DFT results

Ag2 Ba1 O2 (I4$_{1}$/amd) by r2SCAN → mean atomic volume 18.6 A^3/atom